{"compound": "a free-standing (001) film of 6 cation layers cut from polar orthorhombic (Pca21) ZrO2", "system": "polar axis c, 1×2 cell, with 1 × (O²⁻ added on the positive face and O²⁻ taken off on the negative face) per 53 Å² cell", "method": "one-shot HSE06 on r2SCAN+rVV10 orbitals and geometries", "remark": "not checked against measurements; the k-mesh can miss a band edge", "ionisation energy (polarization's positive face) [eV]": 7.66, "ionisation energy (polarization's negative face) [eV]": 8.27, "electron affinity (polarization's positive face) [eV]": 3.10, "electron affinity (polarization's negative face) [eV]": 3.70, "theoretical band gap (counting any surface states) [eV]": 4.56}
{"compound": "a free-standing (101) film of 12 cation layers cut from polar orthorhombic (Pca21) Hf0.5Zr0.5O2", "system": "polar axis c, Hf and Zr in alternate planes, with 1 × (F⁻ added on the positive face and O replaced by F on the negative face) per 37 Å² cell", "method": "r2SCAN+rVV10", "remark": "not checked against measurements; the k-mesh can miss a band edge", "ionisation energy (polarization's positive face) [eV]": 6.92, "ionisation energy (polarization's negative face) [eV]": 7.21, "electron affinity (polarization's positive face) [eV]": 2.98, "electron affinity (polarization's negative face) [eV]": 3.27, "theoretical band gap (counting any surface states) [eV]": 3.94}
{"compound": "freestanding (111)-oriented HfO2 thin film 5 cation layers thick, cut from the ferroelectric orthorhombic Pca2_1 phase", "system": "polar axis ∥ c, O→N substitution on the (+) face and H⁺ added on the (−) face, 1 each per cell (45 Å²)", "method": "one-shot HSE06 on r2SCAN+rVV10 orbitals and geometries", "remark": "this method missed its lab check; sensitive to the arrangement of H; the k-mesh can miss a band edge", "ionisation energy (from the bulk band edge, polarization's positive face) [eV]": 7.64, "ionisation energy (from the bulk band edge, polarization's negative face) [eV]": 7.26}